SnLi (P2/m) (r2SCAN cell and atomic positions, with c > a > b) was studied in PBEsol, where its product ρλ of resistivity and mean free path (constant mean free path, from the conductivity's mean over directions) equals 12.8 ×10⁻¹⁶ Ω m².